{"compound": "AlN (aluminum nitride)", "system": "substitutional Fe impurity at the Al site (FeAl), lowest-energy structure taken separately for each charge", "method": "DFT (r2SCAN)", "remark": "not checked against measurements", "lowest diagonal component of the elastic dipole tensor in its principal axes, for charge state +1 and a Fermi level at the valence band edge (positive if it swells the crystal) [eV]": 0.7, "intermediate principal component of the defect elastic dipole in charge state +1, Fermi energy at the valence-band maximum, positive for a defect that expands the host [eV]": 0.7, "largest eigenvalue of the defect force-dipole tensor at charge +1, with the Fermi level at the valence band edge (positive when the defect expands the lattice) [eV]": 3.1}
{"compound": "Si-Si scission by OH⁻(aq) (Si model cluster: SiF₃-SiH₃)", "system": "3 extra explicit H2O, [etchant] = 1 M, associative pathway", "method": "PBE0-D3(BJ)/SMD//B3LYP-D4", "remark": "this method missed its lab check; in ωB97M-V/SMD it lies below a neighboring minimum, so is no barrier from that side", "free energy of the second transition state (2 hydrogen transfers) with respect to the isolated reactants at 25 °C [kJ mol⁻¹]": 11.7}